Computed values

crystal & symmetry & functional & RI (long-wavelength limit) & high-frequency dielectric constant & real refractive index (589 nm) & long-wavelength birefringence & 589 nm birefringence & photon energy hν at the 1 per micron onset of direct absorption [eV] \\
\hline
TaO2 & I41/a & r2SCAN shifted to the HSE06 gap & 3.00 & 8.99 & 3.19 & 0.224 & 0.355 & 1.44 \\